r²SCAN + SOC run on gamma-silicon nitride finished: valence spin splitting = 0.00 meV, valence spin splitting coefficient α = 0.00 eV Å, conduction split off energy = 0.010 eV, conduction spin splitting = 0.00 meV, conduction spin splitting coefficient α = 0.00 eV Å
r²SCAN + SOC run on BaCsAs (Pnma) finished: valence spin splitting = 0.00 meV, valence spin splitting coefficient α = 0.00 eV Å, conduction spin splitting = 0.00 meV, conduction spin splitting coefficient α = 0.00 eV Å
r²SCAN + SOC run on AgYCaTe₂Se (Cmcm) finished: valence spin splitting = 0.00 meV, valence spin splitting coefficient α = 0.00 eV Å, conduction spin splitting = 0.00 meV, conduction spin splitting coefficient α = 0.00 eV Å
r²SCAN + SOC run on ZnCd₂MgO₄ (Imma) finished: valence spin splitting = 0.00 meV, valence spin splitting coefficient α = 0.00 eV Å, conduction spin splitting = 0.00 meV, conduction spin splitting coefficient α = 0.00 eV Å
r²SCAN + SOC run on KNaPt(CN)4·3H2O (Cc) finished: valence spin splitting = 1 meV, conduction spin splitting = 0.00 meV
r²SCAN + SOC run on C₁₀H₁₀Cl₂N₂OS (P-1) finished: valence spin splitting = 0.00 meV, valence spin splitting coefficient α = 0.00 eV Å, conduction spin splitting = 0.00 meV, conduction spin splitting coefficient α = 0.00 eV Å
r²SCAN + SOC run on Cs2NbBrCl6 (P-1) finished: valence spin splitting = 0.00 meV, valence spin splitting coefficient α = 0.00 eV Å, conduction spin splitting = 0.00 meV, conduction spin splitting coefficient α = 0.00 eV Å
r²SCAN + SOC run on C₁₄H₄Br₁₀ (P-1) finished: valence spin splitting = 0.00 meV, valence spin splitting coefficient α = 0.00 eV Å, conduction spin splitting = 0.00 meV, conduction spin splitting coefficient α = 0.00 eV Å